Calculated properties

DFT-r2SCAN predicts that FeCo3 [R-3m, rhombohedral] has a lowest optical phonon frequency at Γ (imaginary shown as negative) of 73.54 1/cm.

DFT-r2SCAN predicts that CsRbH2S2 [Pm, monoclinic] ((100)-plane biaxial strain: -0.75%) has a lowest optical phonon frequency at Γ (imaginary shown as negative) of 25.64 1/cm.

SevenNet-0 (machine-learned potential) gives ZrPdNiGe [F-43m, cubic] a lowest optical phonon frequency at Γ (imaginary shown as negative) of 42.35 1/cm.

DFT-HSE06 predicts that ZrNi5 [Cmmm, orthorhombic] (lattice parameters set to TiNi5 values) has a lowest optical phonon frequency at Γ (imaginary shown as negative) of 160.2 1/cm.

DFT-PBEsol predicts that B2NP [P-4m2] (+0.8% biaxial strain in the (001) plane) has a lowest optical phonon frequency at Γ (imaginary shown as negative) of 399.8 1/cm, an average lattice thermal conductivity at 300 K of 96.98 W m-1 K-1, a basal-plane (⊥ c) lattice thermal conductivity at T = 300 K of 98.89 W m-1 K-1, a lattice thermal conductivity κ_L along c at 300 K of 93.17 W m-1 K-1 and a mean phonon thermal conductivity κ_ph at 300 K, excluding phonon-isotope scattering of 102.4 W m-1 K-1.

SevenNet-0 (machine-learned potential) gives Sr5MgS6 [C2/m, monoclinic] a lowest optical phonon frequency at Γ (imaginary shown as negative) of -76.12 1/cm.

PET-OMAD-S (machine-learned potential) gives In4C2SSe [I-4] a lowest optical phonon frequency at Γ (imaginary shown as negative) of 63.15 1/cm.

PET-OMAD-S (machine-learned potential) gives Cu2CdIn2Se3S2 [Cm, monoclinic] a lowest optical phonon frequency at Γ (imaginary shown as negative) of 35.90 1/cm.

DFT-r2SCAN gives B19 TiAu [Pmma, orthorhombic] a lowest optical phonon frequency at Γ (imaginary shown as negative) of 72.03 1/cm.

DFT-r2SCAN predicts that Ba2Cu3Se5 [Cmmm, orthorhombic] has a lowest optical phonon frequency at Γ (imaginary shown as negative) of 19.91 1/cm.

EAM (force field) predicts that CoNiCu4 [P4/mmm, tetragonal] has a lowest optical phonon frequency at Γ (imaginary shown as negative) of 88.11 1/cm.

MACE-MPA-0 (machine-learned potential) gives In2Al5As4Bi3 [R3m, rhombohedral] (-1.6% uniaxial strain parallel to [1-100]) a lowest optical phonon frequency at Γ (imaginary shown as negative) of 16.98 1/cm.